Calculated properties

* Tl2LiNa2Br5 (space group C2/m, #12): HSE06 calculated band gap 4.00 eV